Compound & System & Functional & Remark & Result \\
\hline
c-Si & Re$_{i}$, charge -1, spin 1, about Td symmetry, nucleus: Si with 4 Si at 2.35 to 2.36 Å, 5.94 Å from the atom with the most spin, mean of 12 alike & HSE06 & sensitive to the k-mesh & site spin magnetisation (Voronoi-cell integration) 0.012 electrons; spin-up minus spin-down s occupation in the atom's PAW sphere 0.002 electrons; N$_p$↑ − N$_p$↓ in the atom's PAW sphere 0.002 electrons; atomic d spin population ρ$_d$ (PAW sphere) 0.001 electrons \\
zinc blende SiC & V$_{Si}$-V$_{C}$ pair, 3C polytype, charge 0, spin 1, about C3v symmetry, nucleus: Si with 4 C at 1.83 to 1.91 Å, 1.83 Å from the atom with the most spin, mean of 6 alike & r2SCAN on HSE06 geometries & - & site spin magnetisation (Voronoi-cell integration) 0.008 electrons \\